Calculated properties

formula	symmetry	case	lab value	method	remark	result
monoclinic Ir$_{7}$Ni	C2/m	ε$_{biax}$ = +1.2% in the (100) plane	-	DFT-PBE	-	density of states within about 0.2 eV of the Fermi level 1.106 states/eV per atom
cubic BaSnSO$_{6}$	F$\bar{4}$3m	-	-	DFT (LDA)	doubtful	density of states within about 0.2 eV of the Fermi level 0.331 states/eV per atom
orthorhombic TaWO$_{4}$	Cmmm	-	-	DFT-r2SCAN	doubtful	density of states within about 0.2 eV of the Fermi level 0.439 states/eV per atom
monoclinic PdRuCo$_{4}$Pt$_{2}$	P2/m	-	-	DFT-PBEsol	-	density of states within about 0.2 eV of the Fermi level 1.300 states/eV per atom; spin polarisation near the Fermi level -33.60 %; largest spin moment on one atom 1.861 μB
cubic Sn$_{5}$Ge$_{3}$	P$\bar{4}$3m	-	-	DFT-PBEsol	doubtful	density of states within about 0.2 eV of the Fermi level 0.065 states/eV per atom
cubic triiron silicide (Fe$_{3}$Si)	Pm$\bar{3}$m	-	Fe3Si (DO3, Fm-3m): ordered moment = 2.2 μB (for Fe, B site)	DFT-PBE	-	density of states within about 0.2 eV of the Fermi level 0.741 states/eV per atom; mean Fermi velocity 2.402 10⁵ m/s; spin polarisation near the Fermi level -63.86 %; largest spin moment on one atom 2.118 μB
SiGe	R-3m	on the lattice of SiSn	-	SCAN	doubtful	density of states within about 0.2 eV of the Fermi level 0.013 states/eV per atom
Ti2PtNiSi4	Pm	+1% biaxial strain in the (010) plane, other dimensions held	-	WC	-	density of states within about 0.2 eV of the Fermi level 0.616 states/eV per atom
orthorhombic AgCuSn$_{2}$	Pnnm	-	-	DFT-PBEsol	-	density of states within about 0.2 eV of the Fermi level 0.335 states/eV per atom
orthorhombic Cr$_{2}$HfZrN$_{4}$	Cmmm	under biaxial strain of -4.5% in the (001) plane, other dimensions fixed	-	SCAN	-	density of states within about 0.2 eV of the Fermi level 0.274 states/eV per atom; spin polarisation near the Fermi level -8.47 %; largest spin moment on one atom 2.525 μB
orthorhombic Mo$_{4}$IrPt$_{2}$Ag	Pmm2	ε$_{biax}$ = +1.5% in the (001) plane	-	DFT-PBE	-	density of states within about 0.2 eV of the Fermi level 0.773 states/eV per atom; energy relative to the unstrained cell 10.62 meV/atom; mean in-plane stress, positive in tension 7.152 GPa
ReSTe	P-6m2	at 2 GPa	-	DFT (LDA)	-	density of states within about 0.2 eV of the Fermi level 0.849 states/eV per atom